First-principles data

| Crystal | Case | Functional | Remark | Result |
|---|---|---|---|---|
| Si–Si bond-breaking reaction of F⁻ with Si(OH)3-Si(GeH3)3, a cluster model for SiGe, in water | 3 additional explicit H₂O, etchant at 1 mol L⁻¹, associative reaction path | ωB97M-V/SMD//B3LYP-D4 | this method missed its lab check | electronic energy change on forming the reactant complex from the isolated reactants -63.0 kJ/mol; ΔE_elec of TS1 (Si-F formation) vs. separated reactants -45.8 kJ/mol; electronic energy of intermediate 1 (adduct) referenced to the infinitely separated reactants -61.1 kJ/mol; relative electronic energy of TS2 (Si–Si scission, separated reactants = 0) -45.1 kJ/mol; electronic energy of the second intermediate (bond cleaved, new group on the central atom) relative to the separated reactants -84.0 kJ/mol; relative electronic energy of TS3 (H transfer, separated reactants set to zero) -55.3 kJ/mol |
| splitting of Si(CH3)(OH)2–CH3 (a cluster mimicking low-k organosilica) at the Si–C bond by OH⁻ under aqueous conditions | 3 additional explicit H₂O, etchant at 1 mol L⁻¹, associative reaction path | ωB97M-V/SMD//B3LYP-D4 | this method missed its lab check | electronic energy change on forming the reactant complex from the isolated reactants -61.0 kJ/mol; ΔE_elec of TS1 (Si-O formation) vs. separated reactants -7.0 kJ/mol; ΔE_elec of the intermediate (adduct) vs. separated reactants -26.8 kJ/mol; relative electronic energy of transition state 2 (Si-C scission and H transfer, separated reactants as zero) 65.5 kJ/mol; relative electronic energy of the product complex (separated reactants set to zero) -154.9 kJ/mol |
| the aqueous cleavage of the Si-N bond of SiF3-NHSiH3 (a cluster model of silicon nitride) by HF2⁻ | 2 further explicit waters, etchant at 1 mol/L, associative path | ωB97M-V/SMD//B3LYP-D4 | this method missed its lab check | electronic energy change on forming the reactant complex from the isolated reactants -28.9 kJ/mol; electronic energy of TS1 (Si–F bond formation and H transfer) relative to the separated reactants -28.9 kJ/mol; electronic energy of intermediate 1 (adduct) referenced to the infinitely separated reactants -84.4 kJ/mol; electronic energy of the hydrogen-transfer transition state (TS2) referenced to the infinitely separated reactants -63.4 kJ/mol; electronic energy of the second reaction intermediate (adduct) measured from the reactants at infinite separation -62.5 kJ/mol; E_rel(TS3) vs. separated reactants, Si-O forming, one H transferred -69.9 kJ/mol |
| SiH(OH)2-NHSiH3 + 2 HF reaction in water (Si–N cleavage, silicon nitride cluster model) | associative mechanism, 3 additional explicit waters, preformed etchant complex at 1 mol/L | ωB97M-V/SMD//B3LYP-D4 | this method missed its lab check | electronic energy change on forming the reactant complex from the isolated reactants -43.2 kJ/mol; ΔE_elec of TS1 (Si-F formation) vs. separated reactants -22.2 kJ/mol; ΔE_elec of the intermediate (adduct) vs. separated reactants -92.0 kJ/mol; TS2 electronic energy (Si-N bond breaks, vs. free reactants) -69.0 kJ/mol; relative electronic energy of the product complex (separated reactants set to zero) -116.7 kJ/mol |
| breaking of the Ga-N bond in a cluster model of GaN, GaF2(H2O)-NHGa(OH)2(H2O), on reaction with HF in the aqueous phase | 3 additional explicit H₂O, etchant at 1 mol L⁻¹, path starting with binding of the new group at the metal center | ωB97M-V/SMD//B3LYP-D4 | this method missed its lab check; includes the metal's uptake of water; the metal may hold too few waters; forms with a further bridge, which can be much lower, were left out | electronic energy change on forming the reactant complex from the isolated reactants -90.6 kJ/mol; electronic energy of TS1 (Ga–F bond formation and H transfer) relative to the separated reactants -59.8 kJ/mol; electronic energy, with respect to the isolated reactants, of the intermediate with the bond unbroken and a new group other than H2O bound to the metal centre -102.4 kJ/mol; relative electronic energy of transition state 2 (Ga-N scission and H transfer, separated reactants as zero) -42.7 kJ/mol; relative electronic energy of the product complex (separated reactants set to zero) -128.6 kJ/mol |
| the aqueous cleavage of the Si-H bond of SiH(CH3)2-H (a cluster model of hydrogen-rich SiC or SiCO) by OH⁻ | 3 further explicit waters, etchant at 1 mol/L, associative path | ωB97M-V/SMD//B3LYP-D4 | this method missed its lab check | electronic energy change on forming the reactant complex from the isolated reactants -19.0 kJ/mol; ΔE_elec of TS1 (Si-O formation) vs. separated reactants 8.8 kJ/mol; electronic energy of intermediate 1 (adduct) referenced to the infinitely separated reactants 0.8 kJ/mol; TS2 electronic energy (Si-H bond breaks, vs. free reactants) 19.3 kJ/mol; electronic energy of the second intermediate (bond cleaved, new group on the central atom) relative to the separated reactants -14.9 kJ/mol; relative electronic energy of TS3 (H transfer, separated reactants set to zero) -10.5 kJ/mol |
| cleavage of the Si–O bond in the Al silicate model cluster SiF3-OAl(OH)2(H2O) by aqueous H3PO4 | 3 additional explicit H₂O, etchant at 1 mol L⁻¹, associative reaction path | ωB97M-V/SMD//B3LYP-D4 | this method missed its lab check; includes the metal's uptake of water; the metal may hold too few waters; forms with a further bridge, which can be much lower, were left out | electronic energy change on forming the reactant complex from the isolated reactants -113.4 kJ/mol; electronic energy of TS1 (Si–O bond formation and H transfer) relative to the separated reactants -88.6 kJ/mol; electronic energy of intermediate 1 (adduct) referenced to the infinitely separated reactants -126.2 kJ/mol; second-step (2 H transfers) transition-state electronic energy relative to the reactants at infinite separation -75.1 kJ/mol; electronic energy of the second reaction intermediate (adduct) measured from the reactants at infinite separation -103.3 kJ/mol; TS3 electronic energy referenced to the free reactants (Si-O bond-forming step) -95.5 kJ/mol |
| the aqueous cleavage of the Sn-O bond of SnF3-OSi(OH)3 (a cluster model of a silicate of Sn) by H2O2 (keeping its O-O bond) | 3 further explicit waters, etchant at 1 mol/L, a path on which the metal first binds the new group | ωB97M-V/SMD//B3LYP-D4 | this method missed its lab check; includes the metal's uptake of water; the metal may hold too few waters; forms with a further bridge, which can be much lower, were left out | electronic energy change on forming the reactant complex from the isolated reactants -194.9 kJ/mol; ΔE_elec of TS1 (Sn-O formation) vs. separated reactants -141.2 kJ/mol; first-intermediate electronic energy (after the metal binds a new group other than water, before bond cleavage) referenced to the reactants at infinite separation -173.4 kJ/mol; second-step (2 H transfers) transition-state electronic energy relative to the reactants at infinite separation -146.0 kJ/mol; ΔE_el of INT2 vs. separated reactants (scissile bond intact, new non-aqua ligand on the metal) -163.4 kJ/mol; ΔE(TS3, Sn–O cleavage) relative to isolated reactants -122.9 kJ/mol |